DFT results

- wurtzite CdSe (P63mc): hybrid DFT (HSE06) calculated energy band gap 1.64 eV [measured: band gap = 1.7 eV (bulk)]
- delta′-niobium mononitride, +1% [0001] uniaxial strain: DFT-PBE electronic DOS in a window of about ±0.2 eV centered on the Fermi energy 0.194 states/eV per atom, average band velocity magnitude at EF 4.553 10⁵ m/s, E_strained − E_unstrained 1.762 meV per atom, longitudinal stress in uniaxial tension (+) or compression (−) 5.388 GPa